Relaxed structures from a DFT study of the gas-phase abstraction Nb(CH3)3Cl2 + O → Nb(CH2)(CH3)2Cl2 + OH

They can include metastable forms and fragments. Learned potentials proposed many of the starting structures.

The reactants' complex (3 C, 2 Cl, 9 H, 1 Nb and 1 O atoms, triplet), relaxed in ωB97X-D3(BJ):
16
pbc="F F F"
Nb 0.435 -0.368 -0.62
C 2.514 0.077 1.309
H 1.911 0.549 2.089
H 3.115 0.711 0.653
H 2.773 -0.979 1.411
C -1.786 0.892 1.175
H -2.067 1.692 0.487
H -2.406 -0.003 1.255
H -1.066 1.108 1.968
C -1.224 -0.622 -1.938
H -1.334 -1.696 -2.164
H -2.154 -0.238 -1.493
H -1.011 -0.087 -2.878
Cl 0.72 1.932 -0.717
Cl -0.065 -1.927 1.025
O 1.643 -1.041 -1.564
